Calculated properties

- tetragonal Ir₄Cu (No. 87): HSE density of states within about 0.2 eV of the Fermi energy 0.650 states/eV per atom
- monoclinic Sc₂S₃(010) slab (No. 15), 21.7 Å thick layer: r²SCAN ionisation energy 5.92 eV